Simulation summary

1. rhombohedral lanthanum aluminium oxide in R-3c, no. 167, O-site H (H_O): r2SCAN with HSE06 band edges (remark: a further charge may be stable; this method missed its lab check) q_max (stable charge states) 1 e, lowest charge state that is stable 0.00 e
2. gas-phase addition of SiH4 to WOF4 to form W(SiH3)(OH)F4: CCSD(T)//ωB97X-D3(BJ) (remark: not checked against measurements) enthalpy of reaction at 298 K 130.1 kJ mol⁻¹
3. an isolated pair of neutral O and Sn atoms, lowest electronic state found, relative to the separate atoms: scalar-relativistic LDA (remark: not checked against measurements) interatomic potential at 0.2 Å 7479.8 eV, interatomic potential at 0.25 Å 4615.9 eV, interatomic potential at 0.3 Å 3022.1 eV, interatomic potential at 0.35 Å 2090.6 eV, interatomic potential at 0.4 Å 1506.2 eV, interatomic potential at 0.45 Å 1103.2 eV
4. electron-impact cracking of Zr(O)H gas to ZrH⁺ + O + 2e⁻: r2SCAN-D4//ωB97X-D3(BJ) (remark: not checked against measurements) thermochemical threshold at 0 K 14.68 eV
5. C in Fd-3m, Si migration by the vacancy mechanism, path: the lowest for long-range travel, on C's site, paired with a vacancy of C, charge -2: r²SCAN migration energy ΔEm 7.80 eV
6. gaseous AlH2(NMe2), name: (dimethylamido)dihydridoaluminium: B2GP-PLYP-D3(BJ)//ωB97X-D3(BJ) (remark: not checked against measurements) IE_ad 8.11 eV
7. amorphous In-Ga-Zn oxide (In:Ga:Zn = 5:1:6), 11 non-hydroxyl O atoms (those within 4 Å of the defect) at interstitial H (charge -1; as a hydroxyl; nearest metals In at 2.6 Å, In at 2.7 Å, In at 2.7 Å, Zn at 2.8 Å and Ga at 2.9 Å): r²SCAN (remark: not checked against measurements; a learned potential made the glass; metals trap two of the electrons, and in HSE06 such forms are almost never as stable as charge +1; includes a lasting rearrangement of the glass; without the cell's charged background, about 0.2 eV higher per unit of positive charge) mean initial-state chemical shift in O 1s binding energy with respect to the same sites in the defect-free host 0.08 eV
8. surface reaction BF2_ads → BF_ads + F_ads on single-crystal Mo(321): rev-vdW-DF2 (remark: this method missed its lab check) ETS − EIS, with the adsorbed reactant as initial state 0.11 eV
9. bixbyite diindium trioxide, Mn interstitial (Mn_i): DD-RSH-CAM (remark: this charge state isn't settled) minimum Mn–O interatomic distance in charge state +5 1.88 Å, minimum Mn–O interatomic distance in charge state +3 1.89 Å, minimum Mn–O interatomic distance in charge state +2 2.12 Å
10. N on O's site in amorphous In-Ga-Zn oxide (In:Ga:Zn = 2:3:1), at an O site originally bonded to Ga at 1.94 Å, Ga at 2.06 Å, In at 2.23 Å, In at 2.37 Å, Fermi level at the conduction band minimum, against ½N2 and ½O2: HISS (remark: a learned potential made the glass; not checked against measurements, and a related check on crystals missed; one site in one model) defect formation energy, q = +1 5.49 eV, defect formation energy, q = -1 3.30 eV
11. w-ZnO:Mg with Mg at 50% of cation sites, (0001) thin film under +3% biaxial strain, one quasirandom Zn24Mg24O48 supercell: r2SCAN+rVV10 (remark: this method missed its lab check) high-frequency relative permittivity ε∞ perpendicular to c 3.44, ε∞ (E ∥ c) 3.51
12. HF_ads → F_ads + H_ads on NiSi(111), Ni/Si-terminated: optB88-vdW//rev-vdW-DF2 (remark: not checked against measurements) ΔE_rxn (species adsorbed separately) -2.20 eV